DFT results

compound	symmetry	functional	remark	result
ZrRh2Au	P4/mmm	HSE06	-	calculated energy gap 0.00 eV
Zr3CuGa5 intermetallic	P-62m	HSE06	doubtful: it includes the strain energy of another functional's geometry	formation energy -0.54 eV/atom
lanthanum gallium iron oxide (La2GaFeO6)	R-3	PBE0	not the ground state	total magnetic moment per atom 0.50 μ_B/atom
TaCaNO2	P4mm	PBEsol	-	bulk modulus B 130 GPa
ScPd5Al4 intermetallic	P4/mmm	r2SCAN	-	mass density 7.632 g/cm³; avg. NN distance r_NN 2.650 Å; lattice parameter a 3.077 Å; c lattice constant 15.74 Å; mean bond length between the Sc site and its 14 nearest neighbours 3.010 Å
GaSeS	Pmna	PBEsol	doubtful: it relaxed to a cell whose proportions differ from the given one's by over 8%	formation energy -0.48 eV/atom
ordered InP0.75Sb0.25	R3m	PET-OMat-S (machine-learned potential)	-	lowest optical phonon frequency at Γ (imaginary shown as negative) 18.70 1/cm; mean κ_lat (T = 300 K) 7.600 W/(m K); in-plane (⊥ c) lattice thermal conductivity at 300 K 9.167 W/(m K); phonon thermal conductivity along the c-axis at 300 K 4.464 W/(m K); isotropic average of the lattice thermal conductivity tensor at 300 K in the absence of isotopic disorder 7.623 W/(m K)
ordered Sr0.5Ca0.5O	R-3m	r2SCAN	without LO-TO splitting	highest phonon wavenumber at q = 0 (without LO–TO splitting) 457 1/cm